compound	system	method	remark	result
CH2CH* dissociation to C2H2* + H* at the (111) surface of iridium	-	RPBE//rev-vdW-DF2	not checked against measurements	ΔrE for separately adsorbed species -0.29 eV
AlH2(N(CH3)2)* → AlH(N(CH3)2)* + H* on Al/Rh-terminated RhAl(110)	-	rev-vdW-DF2	this method puts whole depositions too far uphill	ΔrE for separately adsorbed species -0.12 eV
amorphous SiO2 with 4.1 OH per nm²	reaction [C4H12NSi]* + Mo(CO)6 → [C4H12NSi]Mo(CO)5* + CO at a full inhibitor layer of bis(dimethylamino)dimethylsilane (bound by SiMe2(NMe2)2 + H* → SiC4H12N* + C2H7N; 2.1 per nm²), less one molecule per cell,, 1.45 nm² cell	r²SCAN+rVV10	not checked against measurements; one patch of a glass that a learned potential made; the reference layer relaxed to a lower form; the slab has a lower form	reaction energy from the separated reactants to the adsorbed products 0.34 eV; reaction energy from the separated reactants to the separated products 0.52 eV
non-crystalline Al2O3 with 7.2 surface OH groups per square nanometer	reaction [C2H5O]* + MoCl5 → Cl* + [C2H5O]MoCl4 at a full inhibitor layer of ethanol (bound by EtOH + OH* → C2H5O* + H2O; 5.4 per nm²), less one molecule per cell,, 1.11 nm² surface unit cell	rev-vdW-DF2//r²SCAN+rVV10	not checked against measurements; one patch of a glass that a learned potential made; the slab has a lower form	reaction energy from the separated reactants to the separated products 0.30 eV
reaction Al(hfac)(CH3)2* → Al(CH3)2* + hfac* on Al-terminated θ-CuAl2(001)	hfac: hexafluoroacetylacetonate	rev-vdW-DF2	this method puts whole depositions too far uphill; the surface itself rearranges	ΔrE for separately adsorbed species 0.35 eV
fragmentation of Ru(CH3C(CH2)CH3)Cl(CO)3 into RuCl(CO)3 and CH3C(CH2)CH3 (all adsorbed) on the aluminum-terminated (100) facet of RuAl	-	optB88-vdW//rev-vdW-DF2	this method puts whole depositions too far uphill	ΔrE for separately adsorbed species -0.58 eV
the reaction N2H4* → 2 NH2* on Ru(0001) precovered with 1.9 acac per nm²	1.59 nm² cell, acac: acetylacetonate	rev-vdW-DF2	not checked against measurements	ΔrE for separately adsorbed species -1.07 eV
loss of a C atom from CNH2* to the Mo(110) surface, leaving NH2* + C*	-	RPBE//rev-vdW-DF2	not checked against measurements	ΔrE for separately adsorbed species -0.63 eV
Y2O3 with an amorphous structure	reaction Y-O + H2O → Y-OH + H-O of one molecule with one Y-O bond, one typical site with d(Y–O) = 2.49 Å, CN(attacked Y) = 5 O, CN(leaving O) = 4 Y, ∠Y–O–Y = 102°, 114° and 115° to this bond	r²SCAN on r²SCAN+rVV10 geometries	the same calculation in r2SCAN+rVV10 missed its lab check on reaction energies; a learned potential made the glass; other bonds change too; the search is unsure in glasses with a metal; the molecule falls apart with no barrier; the attacked bond doesn't fully break	reaction energy ΔE referenced to the isolated molecule and the bare glass, negative if favorable 0.76 eV
the reaction CoH(PF3)2* → CoH(PF3)* + PF3* on Si-terminated CoSi2(111)	-	r²SCAN+rVV10//rev-vdW-DF2	this method puts whole depositions too far uphill	ΔrE for separately adsorbed species -0.96 eV
amorphous TiO2 with 4.1 OH per nm²	reaction O-H* + TiCl4 → O-TiCl3* + HCl at a full inhibitor layer of bis(dimethylamino)dimethylsilane (bound by SiMe2(NMe2)2 + H* → SiC4H12N* + C2H7N; 2.0 per nm²), 1.46 nm² cell	r²SCAN+rVV10	not checked against measurements; one patch of a glass that a learned potential made	reaction energy from the separated reactants to the separated products 0.53 eV
the reaction SiClOCH(CH2N(CH3)2)(CH3)* → SiOCH(CH2N(CH3)2)(CH3)* + Cl* on Ni-terminated δ-Ni2Si(100) (axes b < a < c)	-	optB88-vdW//rev-vdW-DF2	not checked against measurements	ΔrE for separately adsorbed species 0.13 eV
monoclinic ZrO2(-111), hydroxylated (4.5 bridging OH per nm²)	reaction O-[C3H9Si]* + Zr(NMe2)4 → O-Zr(NMe2)3* + [C3H9Si]NMe2 (Zr(NMe2)4 = tetrakis(dimethylamido)zirconium) at a full inhibitor layer of (dimethylamino)trimethylsilane (bound by SiMe3(NMe2) + H* → SiC3H9* + C2H7N; 3.0 per nm²), 1.33 nm² surface unit cell	ωB97M-V//r²SCAN+rVV10	not checked against measurements	reaction energy from the separated reactants to the adsorbed products 1.73 eV; reaction energy from the separated reactants to the separated products -0.12 eV
the reaction AlHI2* → AlI2* + H* on Cu(111)	-	rev-vdW-DF2	this method puts whole depositions too far uphill	ΔrE for separately adsorbed species 0.12 eV
MgSiO3 with an amorphous structure	reaction Si-O + NH3 → Si-NH2 + H-O of one molecule with one Si-O bond, at one 1.65 Å bond of the attacked SiO4 unit, selected for low transition-state energy, the leaving O bound to 1 Si and 2 Mg at 93° and 113° from the bond	rev-vdW-DF2 on r²SCAN+rVV10 geometries	the same calculation in r2SCAN+rVV10 missed its lab check on reaction energies; a learned potential made the glass; other bonds change too; the search is unsure in glasses with a metal	reaction energy ΔE referenced to the isolated molecule and the bare glass, negative if favorable 0.60 eV
the reaction NH3* + Cl* → NH2* + HCl* on Mo/N-terminated β-Mo2N(001)	-	rev-vdW-DF2	not checked against measurements; the program warned about an electronic state	ΔrE for separately adsorbed species 1.74 eV
wurtzite CoO(0001) with 5.7 bridging OH per nm² (a model of cobalt's native oxide)	reaction BuSH → SBu* + H* (by S-H scission; BuSH = butanethiol), 1.40 nm² cell	HSE06-D3(BJ)//r²SCAN+rVV10	not checked against measurements	reaction energy to the adsorbed products relative to the separated reactants (annealed surface) -1.70 eV
*TiCl4 + *AlH2 → *AlH2Cl + *TiCl3 on Al-terminated Al3Ti(110)	-	r²SCAN+rVV10//rev-vdW-DF2	this method puts whole depositions too far uphill; may include the slab's own magnetism	ΔrE for separately adsorbed species -0.05 eV
Si(111) with a full layer of H, one on each top Si atom	etch step (*Si)SiH3 → *SiH + SiH2(g) (SiH2 leaving), surface unit cell of 1.15 nm²	ωB97M-V//r²SCAN+rVV10	r2SCAN+rVV10 missed its lab check on desorption; a structure isn't fully relaxed	reaction energy with the separated products as the final state 2.71 eV
unpassivated clean GaN(11-20) surface	reaction Mg(C5H5)2(g) → MgC5H5* + C5H5* (dissociative adsorption; MgC5H5 goes to the Ga atom and C5H5 to the N atom) at two top atoms that surface each other across a trough (bare Ga and bare N), surface cell area 1.14 nm²	RPBE//r²SCAN+rVV10	not checked against measurements; one fragment hasn't reached its own site	reaction energy ΔE, separated reactants → product 1.33 eV
the reaction SiH3CH2CHCH2* → SiH2CH2CHCH2* + H* on Si-terminated PtSi(011) (axes b < a < c)	-	RPBE//rev-vdW-DF2	not checked against measurements	ΔrE for separately adsorbed species -0.78 eV
reaction Hf(N(CH3)2)2(NH)* → Hf(HN(CH3)2)(N(CH3)2)N* on Hf/N-terminated HfN(100)	-	r²SCAN+rVV10//rev-vdW-DF2	this method puts whole depositions too far uphill; the program warned about an electronic state	ΔrE for separately adsorbed species 1.36 eV
reaction Rh(acac)(cod)* → Rh(cod)* + acac* on Rh(111)	acac: acetylacetonate, cod: 1,5-cyclooctadiene	optB88-vdW//rev-vdW-DF2	this method puts whole depositions too far uphill	ΔrE for separately adsorbed species 0.04 eV
reaction W(cyclo[CCHCHCHCH])(Cp)* → W(Cp)* + cyclo[CCHCHCHCH]* on W(110)	-	optB88-vdW//rev-vdW-DF2	this method puts whole depositions too far uphill	ΔrE for separately adsorbed species 0.55 eV